Simulation summary

DD-r2SCAN gives Bi on Y's site in cubic Y2O3 in Ia-3 (on the Y site with 6 O neighbours at a mean 2.28 Å, net spin 1 μB at charge +1 and 0 μB at charge 0) (remark: one charge is never the lowest (negative U)) a mass-weighted lattice relaxation ΔQ between the +1 and 0 charge states of 1.54 amu^½ Å and a largest atomic displacement between the +1 and 0 charge states of 0.13 Å.
DD-r2SCAN predicts that a B_{N} center in c-BN (N↑ − N↓ equivalent to 1 μB at q = +1 and 2 μB at q = 0) (remark: the spin is unsure) has a mass-weighted lattice relaxation ΔQ between the +1 and 0 charge states of 0.97 amu^½ Å and a largest atomic displacement between the +1 and 0 charge states of 0.21 Å.
HSE06 predicts that Au on Si's site next to interstitial Cr in diamond cubic Si in Fd-3m (net spin 3 μB at charge 0 and 4 μB at charge -1) has a mass-weighted lattice relaxation ΔQ between the 0 and -1 charge states of 1.86 amu^½ Å and a largest atomic displacement between the 0 and -1 charge states of 0.09 Å.
HSE06 gives an As_{O} center in monoclinic ZrO2 in #14 (O site surrounded by 3 Zr atoms averaging 2.09 Å away, m_tot(q = +2) = 1 μB, m_tot(q = +1) = 0 μB) (remark: it has rearranged away from the named sites; one charge is never the lowest (negative U)) a mass-weighted lattice relaxation ΔQ between the +2 and +1 charge states of 3.97 amu^½ Å and a largest atomic displacement between the +2 and +1 charge states of 0.34 Å.
HISS gives a vacancy of Ca in CaF2 in Fm-3m (net spin 1 μB at charge +1 and 0 μB at charge 0) a mass-weighted lattice relaxation ΔQ between the +1 and 0 charge states of 4.99 amu^½ Å and a largest atomic displacement between the +1 and 0 charge states of 0.86 Å.
HISS gives a vacancy of Si next to interstitial H in zinc-blende SiGe in F-43m (an ordered alloy, net spin 0 μB at charge +1 and 1 μB at charge 0) a mass-weighted lattice relaxation ΔQ between the +1 and 0 charge states of 3.17 amu^½ Å and a largest atomic displacement between the +1 and 0 charge states of 0.20 Å.
HSE06 gives the H_{i}–As_{Ga} complex in zinc-blende GaAs (N↑ − N↓ equivalent to 1 μB at q = 0 and 0 μB at q = -1) (remark: one charge is never the lowest (negative U)) a mass-weighted lattice relaxation ΔQ between the 0 and -1 charge states of 1.39 amu^½ Å and a largest atomic displacement between the 0 and -1 charge states of 0.05 Å.
HISS gives a Br_{O} center in cubic In2O3 (N↑ − N↓ equivalent to 1 μB at q = +2 and 0 μB at q = +1) a mass-weighted lattice relaxation ΔQ between the +2 and +1 charge states of 5.09 amu^½ Å and a largest atomic displacement between the +2 and +1 charge states of 0.31 Å.
r2SCAN predicts that a Rh_{Mg} center in MgO in #225 (N↑ − N↓ equivalent to 1 μB at q = 0 and 2 μB at q = -1) has a mass-weighted lattice relaxation ΔQ between the 0 and -1 charge states of 1.53 amu^½ Å and a largest atomic displacement between the 0 and -1 charge states of 0.15 Å.
HISS gives a Fe_{i} center in α-Al2O3 in #167 (N↑ − N↓ equivalent to 3 μB at q = +1 and 2 μB at q = 0) a mass-weighted lattice relaxation ΔQ between the +1 and 0 charge states of 1.16 amu^½ Å and a largest atomic displacement between the +1 and 0 charge states of 0.08 Å.
HSE06 gives a N_{O} center in tetragonal GeO2 (N↑ − N↓ equivalent to 0 μB at q = +3 and 1 μB at q = +2) (remark: it has rearranged away from the named sites; one charge is never the lowest (negative U); the same atoms are lower as another defect) a mass-weighted lattice relaxation ΔQ between the +3 and +2 charge states of 5.18 amu^½ Å and a largest atomic displacement between the +3 and +2 charge states of 0.66 Å.
DD-r2SCAN gives the H_{i}–Sc_{Hf} complex in ordered Hf0.5Zr0.5O2 in #7 (net spin moment: 1 μB for charge +1, 0 μB for charge 0, metastable defect configuration for charge +1) a mass-weighted lattice relaxation ΔQ between the +1 and 0 charge states of 2.75 amu^½ Å and a largest atomic displacement between the +1 and 0 charge states of 0.18 Å.
r2SCAN gives the V_{Zn}–N_{O} complex in InGaZnO4 in #10 (cations ordered, before electron capture at the O site with 3 In + 1 Zn (2.12 Å mean bond length), after it at the O site with 2 Ga + 2 Zn (1.99 Å mean bond length), net moment 0 μB at charge +3 and 1 μB at charge +2) (remark: it has rearranged away from the named sites; the same atoms are lower as another defect) a mass-weighted lattice relaxation ΔQ between the +3 and +2 charge states of 2.93 amu^½ Å and a largest atomic displacement between the +3 and +2 charge states of 0.19 Å.
HSE06+D3(BJ) gives interstitial H near the interface of amorphous HfO2 on monolayer WS2 (0.4 Å into the monolayer WS2 from interface 2, bonded to 1 O at charge +1, bonded to 1 Hf at charge -1) (remark: one site in one model; a metastable level; this method missed its lab check; includes rebonding) a 1D configuration coordinate offset ΔQ, charge states 0/-1 of 5.4 amu^½ Å.
r2SCAN predicts that a Sc_{B} center in cubic BAs in #216 (N↑ − N↓ equivalent to 1 μB at q = +1 and 0 μB at q = 0) (remark: it has rearranged away from the named sites; one charge would lose its carrier to a band) has a mass-weighted lattice relaxation ΔQ between the +1 and 0 charge states of 4.58 amu^½ Å and a largest atomic displacement between the +1 and 0 charge states of 0.52 Å.
r2SCAN predicts that In on P's site in zinc-blende InP in F-43m (net spin 2 μB at charge +2 and 3 μB at charge +1) (remark: the spin is unsure) has a mass-weighted lattice relaxation ΔQ between the +2 and +1 charge states of 3.25 amu^½ Å and a largest atomic displacement between the +2 and +1 charge states of 0.15 Å.
r2SCAN predicts that the W_{Hf}–Si_{Hf} complex in m-HfO2 (net spin moment: 1 μB for charge -1, 2 μB for charge -2, metastable defect configuration for charge -1) (remark: may be a broken-symmetry spin state) has a mass-weighted lattice relaxation ΔQ between the -1 and -2 charge states of 3.67 amu^½ Å and a largest atomic displacement between the -1 and -2 charge states of 0.33 Å.
HISS predicts that an Au_{Ga} center in beta-Ga2O3 (Ga site surrounded by 6 O atoms averaging 2.00 Å away, m_tot(q = +2) = 0 μB, m_tot(q = +1) = 1 μB) has a mass-weighted lattice relaxation ΔQ between the +2 and +1 charge states of 2.21 amu^½ Å and a largest atomic displacement between the +2 and +1 charge states of 0.24 Å.
HSE06 predicts that the H_{i}–Al_{Si} complex in α-quartz SiO2 (N↑ − N↓ equivalent to 1 μB at q = +1 and 0 μB at q = 0) has a mass-weighted lattice relaxation ΔQ between the +1 and 0 charge states of 2.43 amu^½ Å and a largest atomic displacement between the +1 and 0 charge states of 0.25 Å.
HSE06 predicts that interstitial O near the Al2O3/Ga-terminated GaAs(001) interface (8.1 Å into the GaAs from interface 2, the lower cation-terminated (001) face of GaAs against Al2O3, bonded to 1 As + 1 Ga at charge 0, bonded to 4 Ga at charge -2) (remark: one site in one model; this method missed its lab check; includes rebonding) has a 1D configuration coordinate offset ΔQ, charge states 0/-2 of 13.2 amu^½ Å.
r2SCAN predicts that F on O's site in hexagonal La2O3 in P-3m1 (on the O site with 6 La neighbours at a mean 2.73 Å, net spin 0 μB at charge +1 and 1 μB at charge 0) has a mass-weighted lattice relaxation ΔQ between the +1 and 0 charge states of 2.24 amu^½ Å and a largest atomic displacement between the +1 and 0 charge states of 0.09 Å.
HISS predicts that the V_{C}–S_{C} complex in cubic diamond (C) (N↑ − N↓ equivalent to 0 μB at q = 0 and 1 μB at q = -1) has a mass-weighted lattice relaxation ΔQ between the 0 and -1 charge states of 0.47 amu^½ Å and a largest atomic displacement between the 0 and -1 charge states of 0.05 Å.
HISS predicts that the As_{N}–As_{N} complex in wurtzite GaN in #186 (N↑ − N↓ equivalent to 0 μB at q = +2 and 1 μB at q = +1) has a mass-weighted lattice relaxation ΔQ between the +2 and +1 charge states of 3.91 amu^½ Å and a largest atomic displacement between the +2 and +1 charge states of 0.26 Å.
HISS predicts that Os on Sn's site in rutile SnO2 in P42/mnm (net spin 3 μB at charge +1 and 2 μB at charge 0) has a mass-weighted lattice relaxation ΔQ between the +1 and 0 charge states of 1.46 amu^½ Å and a largest atomic displacement between the +1 and 0 charge states of 0.07 Å.